Formula	Space group	System	Functional	Remark	Result
single Ir adatom at an Al-substituted A-type step of Ir(111), with every second edge atom replaced by Al	-	-	GGA-PBEsol	the same calculation in r2SCAN+rVV10 missed its lab check on barriers; the adatom is metastable, as it's lower once it enters or rearranges the surface; the added element's arrangement is assumed	hopping activation energy on the upper side of the step, on the terrace 0.410 eV; energy barrier for hops parallel to the step, at its lower edge 1.385 eV; step-descent barrier by hopping, from the upper step edge 1.047 eV; ES barrier for descent by hopping, E_saddle(step) − E_saddle(terrace) 0.053 eV; energy barrier for an adatom at the upper step edge to descend by exchange with a step-edge atom 0.095 eV; Ehrlich-Schwoebel (ES) barrier, exchange mechanism, as descent saddle minus terrace saddle -0.900 eV
ordered Hf₀.₅Zr₀.₅O₂	No. 7	oxygen self-interstitial, polar orthorhombic, layer-by-layer Hf/Zr ordering on (001), defect charge -2	r2SCAN meta-GGA	-	Bader atomic charge at a single O site (distance to defect centre: 0.0 Å) -1.26 e; average Bader charge of 2 Zr atoms 2.1 Å from the defect center 2.65 e; Bader atomic charge at a single Hf site (distance to defect centre: 2.1 Å) 2.64 e; Bader atomic charge at a single O site (distance to defect centre: 2.3 Å) -1.29 e; average Bader charge of 3 O atoms 2.4 Å from the defect center -1.31 e; Bader atomic charge at a single O site (distance to defect centre: 2.5 Å) -1.33 e
amorphous RuO₂ film on Ru(0001) bearing 3.8 OH/nm² (model of the native oxide on Ru)	-	reaction O-H* + HfCl4 → O-HfCl3* + HCl, 1.57 nm² surface unit cell	RPBE//r²SCAN+rVV10	r2SCAN+rVV10 missed its lab check on barriers; a structure isn't fully relaxed; includes a change of the surface's moments; its electronic state is in doubt; one patch of a glass that a learned potential made	activation barrier from the adsorbed state 1.01 eV
wurtzite-type AlN with boron substituted on 16.7% of the cation sites	-	(0001) film, -3% epitaxial strain, one Al₄₀B₈N₄₈ SQS supercell	r²SCAN+rVV10	-	mean BEC of Al perpendicular to c 2.54 e; mean Z*zz of Al (z ∥ c) 2.68 e; mean BEC of B perpendicular to c 2.29 e; mean Z*zz of B (z ∥ c) 2.45 e; mean BEC of N perpendicular to c -2.50 e; mean Z*zz of N (z ∥ c) -2.64 e
the gas-phase dissociative electron attachment e⁻ + SnHMe3 → SnMe3 + H⁻	-	-	r²SCAN-D4//ωB97X-D3(BJ)	not checked against measurements	0 K thermochemical threshold energy 2.44 eV
Ga1 N1	No. 186	aluminum on a gallium site at an I2-type (0001) stacking fault, in the q = 0 charge state	r2SCAN meta-GGA	not checked against measurements	segregation energy at the site closest to the fault plane (negative = bound) 0.016 eV; segregation energy at the lowest-energy site near the fault (negative = bound) 0.001 eV; change in fault energy per 1% of sites, estimated for a dilute random solid solution 0.5 mJ/m²
dissociative attachment process e + OF₂ → F + OF⁻ in the gas phase	-	-	PBE0-D3(BJ)//ωB97X-D3(BJ)	not checked against measurements	0 K thermochemical threshold energy -0.45 eV
isolated system of one neutral magnesium atom and one neutral antimony atom	-	lowest of the calculated electronic states	scalar-relativistic r²SCAN	-	energy gap between the two lowest electronic configurations found at 2.6 Å 0.21 eV
monoclinic (P21/c) ZrO₂ with Y on 6.25% and Ce on 3.12% of cation sites and compensating vacancies on 1.56% of O sites	-	zero stress, one Zr₂₉Y₂CeO₆₃ special quasirandom structure (SQS)	r²SCAN+rVV10	-	β angle 98.7 degrees; cell volume divided by the number of cation sites 35.51 Å3
Ge DB (Ge_2Si back-bonded) near SiO₂/relaxed Si₀.₂₅Ge₀.₇₅(001)	-	0.5 Å into the Si0.25Ge0.75 from interface 2, total charge 0, reaction: Ge• + H2O → Ge-OH + H	r2SCAN meta-GGA	one path at one site in one model; the released atom ends up bonded, not free; not checked against measurements	forward barrier height 1.41 eV; reverse activation energy 0.84 eV; energy of the final state relative to the initial state 0.57 eV
the gas-phase reaction Ti(MeCp)(OiPr)3 → Ti(MeCp)(OiPr)2 + OiPr	-	-	a collision-limit estimate on ωB97M-V//PBE0-D3(BJ)	not checked against measurements	common logarithm of an upper bound on the high-pressure-limit rate constant in s⁻¹ at 200 °C -18.5; common logarithm of an upper bound on the high-pressure-limit rate constant in s⁻¹ at 300 °C -11.7; common logarithm of an upper bound on the high-pressure-limit rate constant in s⁻¹ at 400 °C -6.9
Co1 Si1	No. 198	unsupported Ø 1.08 nm nanowire with [100] axial orientation, made, longitudinal transport at 300 K, one 38-atom Co₁₉Si₁₉ unit per period	r2SCAN meta-GGA	not checked against measurements; magnetic here, unlike the bulk, perhaps spuriously; functionals differ widely on its moments	ballistic conductance 1.29 G₀; ballistic conductance per unit cross-sectional area 0.109 ×10¹⁵ S/m²; bulk-normalized ballistic conductance per area 1.66; (σ/τ)/(σ/τ)_bulk at equal constant τ 1.22; majority-spin ballistic conductance fraction G_maj/(G_maj + G_min) 17 %
gas-phase dissociation Ti(SiH3)4⁺ (rearranged) → Ti(SiH3)3 + SiH3⁺	-	-	ωB97M-V//ωB97X-D3(BJ)	not checked against measurements; unsure, as CCSD(T) disagrees	D(0 K) 4.54 eV
Mg1 O1	-	zinc substituting for magnesium, charge 0, atom: O with 5 Mg at 2.08 to 2.10 Å and 1 Zn at 2.13 Å, 2.1 Å from the defect	r²SCAN ΔSCF	such values missed their lab check	binding-energy shift of the O 1s photoemission peak from its position in the defect-free material -0.04 eV; initial-state contribution to the O 1s core-level shift relative to the perfect crystal 0.15 eV; final-state relaxation contribution to the O 1s BE shift from the perfect-lattice value -0.19 eV
gas-phase ion-pair formation e⁻ + FeCpCl(CO) → FeCpCl⁻ + CO⁺ + e⁻	-	-	PBE0-D3(BJ)//ωB97X-D3(BJ)	not checked against measurements; a ground state's spin is unsure	0 K thermochemical threshold energy 13.27 eV
Mg single atom + 21.8° 5/7 tilt GB (B-B bonds) in free-standing h-BN monolayer	-	-	rev-vdW-DF2 on r²SCAN+rVV10 geometries	the same calculation in r2SCAN+rVV10 missed its lab check	binding energy at the most stable site, relative to the free atom (positive = bound) 0.24 eV; saddle-point energy for permeation relative to the free atom 4.59 eV; energy of the most strongly bound site measured from the adatom state on the pristine sheet -0.09 eV; saddle-point energy for permeation through the sheet, relative to an adatom on the pristine sheet 4.74 eV
a-In–Ga–Zn–O with cation ratio In:Ga:Zn = 1:1:2	-	Zn atom (bonded to 3 O; 3.44 Å from the defect) at an O vacancy holding two H (charge 0; as two H on metals; the missing O was bonded to 1 In, 1 Ga and 2 Zn; nearest metals In at 1.9 Å, Zn at 2.4 Å, Zn at 2.4 Å, Ga at 2.7 Å and Zn at 3.4 Å)	r2SCAN meta-GGA	not checked against measurements; a learned potential made the glass; includes a lasting rearrangement of the glass; with the core hole its sign may differ	Zn 1s BE shift (initial state only) vs. mean Zn BE of the defect-free film 0.57 eV; change in the atom's initial-state Zn 1s binding energy on introducing the defect -0.29 eV
Al₀.₇₅Sc₀.₂₅N:O in the held-flat layered hexagonal structure, O on 12.5% of anion sites, compensating cation vacancies on 4.17% of cation sites	-	zero stress, one Al₃₄Sc₁₂N₄₂O₆ special quasirandom structure (SQS)	DFT-LDA	not checked against measurements	unit-cell parameter a 3.384 Å; c-axis length 4.166 Å
anatase TiO₂ co-doped with 1 Pb substituting for Ti and 2 interstitial H per 8 formula units	-	relaxed to zero stress, lowest-energy configuration sampled, SG P2, axes as in ideal anatase, a ≤ b	GGA-PBEsol	the same calculation in r2SCAN+rVV10 missed its lab check	soft-mode frequency ωs in the a direction 235 1/cm; soft-mode frequency along the b axis 235 1/cm; wavenumber of the soft transverse optical phonon polarised along c 250 1/cm; fractional soft-mode contribution to ε_ion along a 0.12; soft-mode fraction of the ionic dielectric constant along b 0.12; fractional soft-mode contribution to ε_ion along c 0.20
the gas-phase reaction NiCp(allyl) → NiCp + allyl	-	-	a collision-limit estimate on CCSD(T)//PBE0-D3(BJ)	not checked against measurements; a large T1 diagnostic; the program warned about an electronic state	common logarithm of an upper bound on the high-pressure-limit rate constant in s⁻¹ at 200 °C -19.5; common logarithm of an upper bound on the high-pressure-limit rate constant in s⁻¹ at 300 °C -12.6; common logarithm of an upper bound on the high-pressure-limit rate constant in s⁻¹ at 400 °C -7.8
antipolar ZrO₂, orthorhombic, SG 61 (Pbca)	-	under no external stress	GGA-PBEsol	not checked against measurements	energy relative to the polar o-phase (Pca2_1) -11.2 meV per formula unit
the reactant complex of the gas-phase reaction HfCp2Cl2 + HOSiH2OSiH2OH → Hf(OSiH2OSiH2OH)CpCl2 + CpH	-	singlet; second reactant: a molecular model of a pair of neighbouring silanols; surface modeled: silica	r²SCAN-D4//ωB97X-D3(BJ)	not checked against measurements	ΔH_298 with respect to the isolated reactants -44.5 kJ/mol
isolated system of one neutral strontium atom and one neutral xenon atom	-	unrestricted formalism, lowest electronic state obtained	scalar-relativistic LDA	unlike r2SCAN's	net number of unpaired electrons at 0.4 Å 0.00; net number of unpaired electrons at 0.5 Å 2; net number of unpaired electrons at 1.3 Å 2
the gas-phase reaction CoCp(CO)2 + HF → CoF(CO)2 + CpH	-	-	r²SCAN-D4//PBE0-D3(BJ)	not checked against measurements; a ground state's spin is unsure	ΔH_298K for the reaction 143.1 kJ/mol